DFT results

- MgMn2Au2Sn (Imm2): AM05 (remark: not the ground state) N(E) within ~0.4 eV of E_F 0.711 states/eV per atom, spin polarization around the Fermi energy -47.94 %, largest local magnetic moment (spin contribution) 3.732 μ_B
- MgTe (R-3m, No. 166), +0.5% equibiaxial strain in (0001): r2SCAN+D3(BJ) lowest Γ-point phonon frequency excluding acoustic modes (imaginary reported as negative) 63.31 cm^-1